Simulation summary

Formula	Space group	System	Theory	Calculated Eg [eV]
cubic SrAlO₃	Pm3̄m, no. 221	+4.5% shear strain between [110] and [001]	HSE06 hybrid DFT	0.00